Computed values

When tetragonal MnFeAs (space group P4/nmm) (double counting: fixed, bands: r2scan, kelvin: 600) is calculated with r2SCAN+DMFT at 600 K with a fixed double counting, paramagnetic, with an assumed rate for phonons, the DMFT-calculated specific electrical resistance at 600 K is 212 uOhm cm and the paramagnetic-state thermoelectric power at 600 K from dynamical mean-field theory is -9 μV K⁻¹.

We ran DFT-PBEsol on the rhombohedral Y₂Cu₃Zn₈Ga₆(10-11) surface (space group R-3m) (different surface termination) and found that its surface formation energy is 1.0 J m⁻².

We ran DFT-r2SCAN on tetragonal HgGaAlGeAs₄ (space group P-42₁m) and found that its volumetric mass density is 5.80 g/cm³, its E_compound − E_competing phases is 35 meV per atom and its E_coh is 3.04 eV/atom.

We ran r2SCAN+rVV10 on SrCuPF (space group P4/nmm) and found that its reflectivity difference ΔR between polarisations at λ = 1064 nm is 72 points.

We ran DD-r2SCANH with spin-orbit coupling on alpha-SrCN₂ and found that its difference between the lowest direct and fundamental band gaps (E_dir − E_g) in DD-r2SCANH is 0.68 eV.

We ran DFT-r2SCAN on the orthorhombic VS₃(101) surface (space group Pnnm) and found that its surface formation energy is 0.4 J m⁻².

When NaF3 (space group P-3c1) is calculated with DFT-r2SCAN, the ΔH_f is -1.5 eV/atom.

We ran Boltzmann equation in r2SCAN+rVV10, with Hg's mass set to 65.4 on cubic ordered Hg₀.₂₅Cd₀.₇₅Se (space group P-43m) (temperature: 300, mass of: Hg, mass: 65.4) and found that its orientation-averaged phonon thermal conductivity at room temperature from the Boltzmann transport equation using r²SCAN and a modified mass for one element is 1.91 W/mK, its r2SCAN Boltzmann-transport lattice thermal conductivity κ_l along the best-conducting direction at room temperature after mass substitution on one element is 1.91 W/mK, its lowest directional κ_L at room temperature (r2SCAN, phonon BTE, mass of one element altered) is 1.91 W/mK, its κ_lat anisotropy ratio (max/min) at room temperature from the r2SCAN phonon BTE with mass substitution on a single element is 1.00, its r2SCAN BTE isotope-pure κ_ph at room temperature, averaged over directions, with one element assigned a different mass is 1.92 W/mK and its average phonon linewidth-to-frequency ratio at room temperature from the r2SCAN Boltzmann transport equation with the mass of one element modified is 5.05 %.